Calculations on AlCoCuTi in Pmm2 with r2SCAN yield a mean atomic volume of 12.9 A^3/atom.

Calculations on SrPtZn2Ga in Imm2 with HSE06 yield a density of states N(E) averaged over approximately EF ± 0.2 eV of 0.392 states/eV per atom, a VRH shear modulus G of 22.64 GPa, a modulus of elasticity (Hill average) of 60.66 GPa, a Poisson's ratio (Hill) of 0.340, a speed of sound (longitudinal, polycrystalline) of 3.469 km/s and a transverse sound velocity vt of the polycrystalline aggregate of 1.709 km/s.